Simulation summary

rev-vdW-DF2//r2SCAN+rVV10 gives the reaction Ru(dmbd)(CO)3 → Ru(dmbd)(CO)2* + CO* (Ru(dmbd)(CO)3 = tricarbonyl(2,3-dimethylbutadiene)ruthenium) at a full inhibitor layer of trimethoxy(propyl)silane (bound by Si(nPr)(OMe)3 → SiC6H15O3* + ½ H2; 1.9 per nm²), less one molecule per cell, on clean (0001) surface of ruthenium (surface cell area 1.57 nm²) (remark: not checked against measurements; from a constrained structure, not a true saddle) an ETS − E(separated reactants) of -3.25 eV.
ωB97M-V//r2SCAN+rVV10 gives the reaction [C6H5N]H* + AlMe3 → [C6H5N]AlMe2* + CH4 (AlMe3 = trimethylaluminium) at a full inhibitor layer of aniline (bound by aniline + OH* → C6H6N* + H2O; 4.5 per nm²) on amorphous Al2O3 with 7.2 OH per nm² (1.11 nm² cell) (remark: not checked against measurements; one patch of a glass that a learned potential made; the slab has a lower form) an ETS − E(separated reactants) of 1.46 eV, a ΔE‡ (from the adsorbed state) of 1.99 eV, an energy change of reaction from isolated reactants to adsorbed products of 0.17 eV and a ΔEr for non-interacting reactants going to non-interacting products of -0.15 eV.
r2SCAN+rVV10 predicts that the reaction O-H* + HfCpCl3 → O-Hf(C5H5)Cl2* + HCl (HfCpCl3 = trichloro(cyclopentadienyl)hafnium) at a full inhibitor layer of acetic acid (bound by AcOH + OH* → C2H3O2* + H2O; 3.4 per nm²), less one molecule per cell, on amorphous SiO2 film surface with an areal OH density of 4.1/nm² (surface cell area 1.45 nm²) (remark: not checked against measurements; one patch of a glass that a learned potential made; the slab has a lower form) has an ETS − E(separated reactants) of -0.26 eV, a ΔE‡ (from the adsorbed state) of 0.68 eV, a ΔETS, inhibited minus uninhibited surface, each at its best site of 0.16 eV, an energy change of reaction from isolated reactants to adsorbed products of -0.47 eV and a ΔEr for non-interacting reactants going to non-interacting products of -0.12 eV.
r2SCAN+rVV10 gives the reaction O-H* + Hf(MeCp)2Me2 → O-Hf(MeCp)Me2* + MeCpH (Hf(MeCp)2Me2 = dimethylbis(methylcyclopentadienyl)hafnium) at a full inhibitor layer of bis(dimethylamino)dimethylsilane (bound by SiMe2(NMe2)2 + H* → SiC4H12N* + C2H7N; 1.7 per nm²) on amorphous HfO2 film surface with an areal OH density of 6.7/nm² (surface cell area 1.19 nm²) (remark: not checked against measurements; a higher saddle may lie on the way; a surface atom is drawn up, over an unknown barrier; an unconfirmed saddle; one patch of a glass that a learned potential made) an ETS − E(separated reactants) of 2.64 eV and a ΔETS, inhibited minus uninhibited surface, each at its best site of 2.69 eV.
rev-vdW-DF2//r2SCAN+rVV10 gives the reaction Mo(PhEt)2 → C16H19Mo* + H* (by C-H scission; Mo(PhEt)2 = bis(ethylbenzene)molybdenum) at a full inhibitor layer of ethanol (bound by EtOH → C2H5O* + ½ H2; 6.7 per nm²), less one molecule per cell, on clean (110) surface of tungsten (surface cell area 1.48 nm²) (remark: not checked against measurements; an unconfirmed saddle; the inhibitors move aside, over an unknown barrier; the reference layer relaxed to a lower form) an ETS − E(separated reactants) of 1.14 eV, a ΔE‡ (from the adsorbed state) of 1.55 eV and a ΔETS, inhibited minus uninhibited surface, each at its best site of 4.38 eV.
r2SCAN+rVV10 gives the reaction WF6 → WF5* + F* at a full inhibitor layer of butanethiol (bound by BuSH → C4H9S* + ½ H2; 5.6 per nm²) on bare TiN(100) (1.78 nm² cell) (remark: not checked against measurements; an unconfirmed saddle; other bonds change too; the inhibitors move aside, over an unknown barrier; the reference layer relaxed to a lower form) an ETS − E(separated reactants) of 0.94 eV and a ΔETS, inhibited minus uninhibited surface, each at its best site of 4.07 eV.
rev-vdW-DF2//r2SCAN+rVV10 predicts that the reaction N-H* + Ru(EtCp)2 → N-Ru(EtCp)* + EtCpH (Ru(EtCp)2 = bis(ethylcyclopentadienyl)ruthenium) at a full inhibitor layer of butyltrihydroxysilane (bound by Si(nBu)(OH)3 + NH2* → SiC4H11O3* + NH3; 3.4 per nm²), less one molecule per cell, on a-Si3N4 with 4.3 NH2/nm² and 4.3 NH/nm² (surface cell area 1.16 nm²) (remark: not checked against measurements; an unconfirmed saddle; its edge-sharing tetrahedra may be unusually reactive; one patch of a glass that a learned potential made; the reference layer relaxed to a lower form; the slab has a lower form) has an ETS − E(separated reactants) of 2.42 eV, a ΔE‡ (from the adsorbed state) of 3.61 eV and a ΔETS, inhibited minus uninhibited surface, each at its best site of 0.80 eV.
rev-vdW-DF2//r2SCAN+rVV10 predicts that the reaction [C6H6N]* + HfCp2Cl2 → Cl* + [C6H6N]Hf(C5H5)2Cl (HfCp2Cl2 = dichlorobis(cyclopentadienyl)hafnium) at a full inhibitor layer of aniline (bound by aniline → C6H6N* + ½ H2; 5.4 per nm²), less one molecule per cell, on clean (111) surface of copper (surface cell area 1.48 nm²) (remark: not checked against measurements; a surface atom is drawn up, over an unknown barrier; an inhibitor lifts off the surface, over an unknown barrier; an unconfirmed saddle) has an ETS − E(separated reactants) of 1.63 eV and a ΔE‡ (from the adsorbed state) of 2.22 eV.